Calculated properties

cubic Mg2Sn by r2SCAN → calculated bandgap 0.20 eV; vs observed: band gap 0.33 eV (0 K, indirect)
B4N3P (Cm), +0.75% biaxial strain in the (001) plane by optB88-vdW → calculated bandgap 1.61 eV